DFT results

scission of surface-bound RuO(OH) into surface-bound RuO and OH on Ru(10-15) by harmonic transition-state theory on optB88-vdW//rev-vdW-DF2 (remark: the same calculation in rev-vdW-DF2 missed its lab check on barriers; the barrier may be too low, as DFT didn't follow the whole path) → log10 of the forward rate coefficient in s⁻¹ at 200 °C 9.8, log10 of the forward rate coefficient in s⁻¹ at 300 °C 10.3, log10 of the forward rate coefficient in s⁻¹ at 400 °C 10.7, log10 of the reverse rate coefficient in s⁻¹ per surface site at 300 °C, for unit coverages of the reacting species 6.1
the reaction C6H6* → cyclo[CCHCHCHCHCH]* + H* on Mo(110) by harmonic transition-state theory on RPBE//rev-vdW-DF2 → log10 of the forward rate coefficient in s⁻¹ at 200 °C 5.0, log10 of the forward rate coefficient in s⁻¹ at 300 °C 6.5, log10 of the forward rate coefficient in s⁻¹ at 400 °C 7.5, log10 of the reverse rate coefficient in s⁻¹ per surface site at 300 °C, for unit coverages of the reacting species 7.9, common logarithm of the reaction probability per molecule striking the surface from the gas at 300 °C -1.7
metal–ligand bond cleavage on Rh(211) (Rh(cyclo[C(CHCH3)CHCHCHCH])(chd)* → Rh(chd)* + cyclo[C(CHCH3)CHCHCHCH]*), chd: 1,3-cyclohexadiene by harmonic transition-state theory on rev-vdW-DF2 (remark: this method missed its lab check on barriers) → log10 of the forward rate coefficient in s⁻¹ at 200 °C 9.0, log10 of the forward rate coefficient in s⁻¹ at 300 °C 9.6, log10 of the forward rate coefficient in s⁻¹ at 400 °C 10.0, log10 of the reverse rate coefficient in s⁻¹ per surface site at 300 °C, for unit coverages of the reacting species 3.7